{"formula": "rutile titania", "sg": "P42/mnm, tetragonal", "case": "magnesium–hydrogen defect pair (Mg(Ti)–H(i)), charge 0, spin 1/2, about C1 symmetry, nucleus: Ti with 6 O at 1.84 to 2.09 Å, 2.09 Å from the atom with the most spin", "xc": "r²SCAN on HSE06 geometries", "remark": "this charge is never the stable one", "quadrupole coupling constant eQV_zz/h for titanium-47 [MHz]": -19.9, "site spin magnetisation (Voronoi-cell integration) [electrons]": -0.021}